## SrBa₂S₃ [#164], holes
HSE06 + SOC results
S (600 K, doping 1e+18 cm⁻³): 692 μV/K
S (600 K, doping 1e+19 cm⁻³): 495 μV/K
S (600 K, doping 1e+20 cm⁻³): 304 μV/K
S (600 K, doping 1e+21 cm⁻³): 152 μV/K

## Cr₃RbS₃ [#176], at 600 K
r²SCAN results
a-axis κ_ph within one 100 nm crystallite: 0.32 W m⁻¹ K⁻¹
lattice thermal conductivity along the b axis within a single 100 nm grain: 0.32 W m⁻¹ K⁻¹
κ_L ∥ c (within one 100 nm grain): 3.4 W m⁻¹ K⁻¹

## NiBi₁₂O₂₀ [#5]
r2SCAN+U results
first moment of the normalized phonon density of states: 256 cm^-1
first-moment Debye temperature: 491 K
largest gap in the phonon spectrum: 47 cm^-1
vibrational energy at 0 K: 47.6 meV per atom
mass-specific isochoric heat capacity at 298 K: 0.242 J/g·K

## BaAs₂F₁₂ [#1], holes
HSE06 + SOC results
remark: The holes are so heavy that they may hop rather than move in bands, which the calculation assumes
S (900 K, doping 1e+18 cm⁻³): 898 μV/K
S (900 K, doping 1e+19 cm⁻³): 700 μV/K
S (900 K, doping 1e+20 cm⁻³): 501 μV/K
S (900 K, doping 1e+21 cm⁻³): 303 μV/K